A Zn atom (with a share of the trapped electrons; neighbours O at 1.99, 2.02 and 2.29 Å; nearest metal Ga at 2.51 Å; 1.57 Å from the defect) at an O vacancy (charge 0; the missing O was bonded to 2 Ga and 1 Zn; nearest metals Zn at 1.6 Å, Ga at 1.6 Å, Ga at 2.7 Å, Zn at 3.7 Å and Ga at 3.7 Å) in amorphous Ga-Zn oxide (Ga:Zn = 1:1) was studied in r²SCAN (remark: not checked against measurements; a learned potential made the glass; with the core hole its sign may differ), where its Zn 1s XPS binding energy shift (initial-state approximation) referenced to the mean of all Zn sites in the defect-free film equals 0.51 eV and its initial-state Zn 1s core-level shift (CLS) from the same atom's binding energy in the pristine structure equals 0.70 eV. Within scalar-relativistic CCSD(T), an isolated pair of neutral Be and Sr atoms (lowest electronic state found, spin-unrestricted) (remark: less sure, as one determinant describes the pair poorly; unlike r2SCAN's) is found to have a net number of unpaired spins at a separation of 2.6 Å of 0.00. Within r2SCAN+rVV10, HBr on clean anatase TiO₂(101) (non-dissociative adsorption, θ = 0.86 nm⁻²) (remark: at best metastable, as a reacted form is lower in r2SCAN+rVV10) is found to have a minimum Br-Ti distance between adsorbate Br and surface Ti of 3.02 Å and a largest Br-H bond length change upon adsorption of 0.006 Å. An O atom (bonded to 2 Ga and 1 Zn; 2.95 Å from the defect) at an O vacancy holding one H (charge +1; as H on metal; the missing O was bonded to 2 Ga and 1 Zn; nearest metals Zn at 2.0 Å, Ga at 2.5 Å, Ga at 3.3 Å, In at 3.6 Å and In at 3.7 Å) in low-density amorphous InGaZnO₄ (4.75 g/cm³) was studied in r²SCAN (remark: such values missed their lab check; a learned potential made the glass; includes a lasting rearrangement of the glass), where its C_Q(¹⁷O) equals 4.62 MHz and its η (EFG) equals 0.88. the antipolar Pbca phase of HfO₂ (film constrained in plane to the (111) net of the polar phase, biaxially strained by -1%, in its own energetically favored orientation) was studied in r2SCAN+rVV10, where its V per cation equals 32.57 Å3 and its (σxx + σyy)/2 with z along the plane normal, tensile positive equals -3.5 GPa. Within r2SCAN+rVV10, a short-circuited W(110)/Hf₀.₅Zr₀.₅O₂(001)/W(110) capacitor with a polar Pca2_1 film (8 cation planes thick, ordered alloy, bcc W strained to fit the film, abrupt single-domain model, polarization counted from cubic fluorite, with 1/2 O removed and 1/2 F added for each outermost cation at its top interface, at the bottom electrode) (remark: this method missed its lab check; includes any change in the interface's bonding) is found to have a change in electron Schottky barrier height on polarization reversal (P away from minus toward the electrode) of -0.25 eV, an n-type Schottky barrier shift for P away from the electrode relative to P toward it, rescaled to a thick ferroelectric layer of -0.23 eV and an eff. screening length of -0.018 Å. Within ωB97X-D3(BJ), gaseous Al((CH3)3CNH)(CH3)2 is found to have an electric dipole moment of 0.59 D. MoN(CO)2 adsorbed on Mo(110) was studied in rev-vdW-DF2, where its net charge of the adsorbed species by Bader analysis equals -2.57 e, its work function change upon adsorption at one adsorbate per 1.12 nm² equals 0.08 eV and its highest harmonic wavenumber of the adsorbate equals 1209 cm^-1. Within rev-vdW-DF2, cyclo-CH₂CH₂CH₂CH₂CH₂ adsorbed on Rh(211) is found to have a max. C-C bond length (adsorbate) of 1.54 Å. the third transition state in the aqueous cleavage of the Si-O bond of SiF3-OSi(OH)2F (a cluster model of SiO2) by HF with H3O⁺ (3 further explicit waters, etchant at 1 mol/L, its parts already together, associative path; at this point: H transfer) was studied in B3LYP-D4/C-PCM, where its Si-O bond distance (bond to the leaving group) equals 1.847 Å and its imaginary frequency magnitude equals 429 cm^-1. polar orthorhombic (Pca21) ZrO2 with Sr on 6.25% of the cation sites and compensating vacancies on 3.12% of the O sites, with the dopants filling adjacent cation planes in turn, normal to the polar phase's b axis (stress-free, Zr30Sr2O62 cell) was studied in HSE06 (remark: not checked against measurements), where its average high-frequency dielectric constant ε∞ equals 4.55. the gas-phase reaction Al(iPr)Cl2 → AlHCl2 + propene was studied in ωB97M(2)//PBE0-D3(BJ) (remark: the same calculation in ωB97M-V missed its lab check), where its ΔH‡ (298 K), one step equals 154.3 kJ/mol. the reaction CpH* → (Cp)* + H* on Al-terminated RuAl(100) was studied in rev-vdW-DF2 (remark: not checked against measurements), where its reaction energy for separately adsorbed reactants and products equals 0.05 eV. Within r2SCAN+rVV10, the reaction HF(g) → F(surface) + 1/2 H2(g) on initially bare Al(100), after adsorbing 18.9 F per nm² (1.27 nm² cell) (remark: this method missed its lab check; a rebuilt layer, which a real surface needn't reach) is found to have a mean reaction energy between zero coverage and this coverage of -2.10 eV. monoclinic ZrO₂ (P21/c) alloyed with Ga and V at 6.25% and 6.25% of the metal sites, respectively (no applied stress, one SQS realization with cell contents Zr₂₈Ga₂V₂O₆₄) was studied in HSE06 (remark: not checked against measurements), where its calculated energy gap (counting any defect levels) equals 3.69 eV. RuAl(110)/WC-type TaN(0001) CSL heterointerface (Ta-terminated TaN) with interstitial B (one solute atom per 1.51 nm², with TaN strained 1.6% and -0.5% to fit a 6:10 surface-cell match at 24.7° rotation) was studied in RPBE (remark: not checked against measurements; an idealized interface, with no sites tried inside the TaN), where its interstitial segregation energy from bulk RuAl at the lowest-energy segregation site (negative if exothermic) equals -0.75 eV. Within PBEsol ΔSCF on r2SCAN+rVV10 geometries, an O atom (bonded to H and C, and to Si of the surface) of intact adsorbed MeOH on Si₀.₅Ge₀.₅(100)-p(2×2) (clean, asymmetric-dimer model) (surface coverage 0.82 nm⁻²) (remark: one random arrangement of the alloy; less sure, as electrons probably drifted into a level that the hole pulls down) is found to have a binding energy Eb of the oxygen 1s level with respect to the vacuum level of the surface without adsorbates (calibrated to one measured line) of 539.57 eV. polar orthorhombic (Pca21) ZrO2 with Lu on 6.25% of the cation sites and compensating vacancies on 1.56% of the O sites ((001) film at -2% biaxial strain, one quasi-random Zr30Lu2O63 cell) was studied in LDA (remark: not checked against measurements), where its ⟨ε^S⟩, static relative permittivity equals 23.7, its static dielectric constant perpendicular to the film plane at constant strain equals 27.4, its average high-frequency dielectric constant ε∞ equals 5.42, its static relative permittivity εr along the long axis a at constant strain equals 19.7, its static relative permittivity εr along the b axis at constant strain equals 24.1 and its static k value along the polar c axis at fixed strain equals 27.4. Within transition-state theory on HSE06-D3(BJ)//r2SCAN+rVV10, the reaction Mo(cht)(CO)2* + H2 → Mo(cht)(CO)(H2)* + CO on amorphous Al2O3 with 7.2 OH per nm², carrying the product of Mo(cht)(CO)3 → Mo(cht)(CO)2* + CO (supercell area 1.11 nm², p_gas = 10 Pa) (remark: not checked against measurements; one patch of a glass that a learned potential made; the ligand could probably leave far faster unaided; the slab has a lower form) is found to have a log10 of the surface reaction rate constant relative to the adsorbed state, k in s⁻¹, T = 250 °C of -3.9. surface decomposition of SiCl₂I₂* to SiClI₂* + Cl* on the Si termination of TiSi₂(111) in the C54 phase was studied in rev-vdW-DF2 (remark: this method missed its lab check), where its barrier height from the adsorbed reactant to the transition state equals 0.73 eV and its transition-state energy relative to the gas-phase reactant equals 0.12 eV. a shorted ferroelectric capacitor with P4mm KNbO₃(001) meeting the terminal Ir plane of IrAl(001) at both interfaces (thickness 17 cation planes, terminated by KO, IrAl in the CsCl structure strained to match the ferroelectric, abrupt junctions, single-domain state) was studied in r2SCAN+rVV10 (remark: not checked against measurements; the electrode is strained by up to 6.1%), where its out-of-plane strain εzz in the middle of the film (vs. bulk at the same in-plane lattice constants) equals -0.8 %. Within r²SCAN, Fᵢ migration in zinc-blende boron nitride (path: the lowest for long-range travel, charge +1) (remark: depends on the cell's size; not checked against measurements) is found to have a diffusion barrier at -1.5% volume change under isotropic (hydrostatic) strain of 1.514 eV, a diffusion barrier at +1.5% volume change under isotropic (hydrostatic) strain of 1.338 eV, a minimum hopping barrier among orientations at ε_biaxial = -2% in the (001) plane of 1.440 eV, a minimum hopping barrier among orientations at ε_biaxial = +2% in the (001) plane of 1.146 eV, a diffusion barrier for the most favourable orientation under uniaxial [110] loading, strain -1% of 1.413 eV and a diffusion barrier for the most favourable orientation under uniaxial [110] loading, strain +1% of 1.396 eV. Within scalar-relativistic CCSD(T), a single gas-phase pair of neutral Ge and Br atoms (vs. Ecm, classical scattering on the repulsive part of V(r), lowest state found) (remark: not checked against measurements) is found to have a momentum transfer cross-section σmt at a collision energy of 100 eV of 4.08 Å², a momentum transfer cross-section σmt at a collision energy of 300 eV of 2.50 Å² and a momentum transfer cross-section σmt at a collision energy of 1000 eV of 1.39 Å². Within ωB97M-V//ωB97X-D3(BJ), gaseous NI2 (name: nitrogen diiodide) (remark: not checked against measurements; spin-contaminated) is found to have a VIE of 9.00 eV. Within ωB97M-V//ωB97X-D3(BJ), the gas-phase ion-pair formation e⁻ + InCl2(OMe) → InCl2⁻ + OCH3⁺ (rearranged) + e⁻ (remark: not checked against measurements) is found to have a thermochemical reaction threshold ΔE(0 K) of 6.70 eV. Within PBEsol (partly with r2SCAN force constants) + Boltzmann transport (3- and 4-phonon and isotope scattering), wurtzite BeO (P63mc) (averaged over directions) (remark: not checked against measurements) is found to have a lattice thermal conductivity at 300 K with a boundary scattering length of 20 nm of 55.8 W/(m K), a lattice thermal conductivity at 300 K with a boundary scattering length of 100 nm of 158 W/(m K) and a lattice thermal conductivity at 300 K with a boundary scattering length of 1000 nm of 302 W/(m K). Within HSE06, Te on Si's site in FeSi-type RuSi (P213) (remark: a further charge may be stable; this method missed its lab check) is found to have a most positive stable charge of 2 e and a lower end of the stable charge-state range of 0.00 e. An O atom (bonded to 3 In and 1 Zn at 2.10 to 2.24 Å) in amorphous 3:1:1 indium-gallium-zinc oxide (undefected host, quenched structure no. 3) was studied in r2SCAN with semicore states (remark: such values missed their lab check; a learned potential made the glass), where its C_Q(¹⁷O) equals 2.88 MHz. Within r2SCAN+rVV10, HfCl4 adsorbed on bare WC(0001), ending in W (coverage 1.14 per nm², intact) (remark: partly dissociated, with a bond stretched by over 18%; at best metastable, as a reacted form is lower in r2SCAN+rVV10) is found to have a surface preparation energy (distortion to the adsorption geometry) of 0.21 eV, a ΔE_def of the adsorbate of 2.52 eV, an interaction energy of the deformed adsorbate and surface of -5.31 eV, a nonlocal vdW term of the adsorption energy of -0.78 eV, a change in vibrational zero-point energy (ZPE) due to adsorption of 0.02 eV and a highest harmonic vibrational frequency of the adsorbate of 359 cm^-1. Within r²SCAN, an O atom (bonded to 3 In and 1 Ga; 3.26 Å from the defect) at an O vacancy holding two H (charge +2; as one H on metal and a hydroxyl; the missing O was bonded to 3 In; nearest metals In at 1.9 Å, In at 2.1 Å, In at 2.3 Å, In at 3.1 Å and Ga at 3.3 Å) in amorphous 2:1:1 indium-gallium-zinc oxide (remark: such values missed their lab check; a learned potential made the glass) is found to have a C_Q(¹⁷O) of -2.18 MHz and a η (EFG) of 0.62. gaseous IrF3(NH2) (name: amidotrifluoroiridium) was studied in binary-encounter-Bethe (BEB) theory on Hartree-Fock orbitals with an ωB97M-V threshold (remark: not checked against measurements; its ionization threshold is unsure; Hartree-Fock's electronic state may differ from DFT's), where its maximum total ionisation cross section by electron impact equals 9.37 Å² and its electron energy at the ionization cross section maximum equals 107 eV. the elementary step SiBr₂CH₃* → SiBrCH₃* + Br* on the Si-terminated (210) surface of HfSi (cell with b < c < a) was studied in harmonic transition-state theory on rev-vdW-DF2 (remark: this method missed its lab check on barriers), where its 200 °C forward rate constant, log10(k/s⁻¹) equals 12.1, its 300 °C forward rate constant, log10(k/s⁻¹) equals 12.2, its 400 °C forward rate constant, log10(k/s⁻¹) equals 12.3 and its log10 kb (s⁻¹ per site, unit coverages) at 300 °C equals 10.4.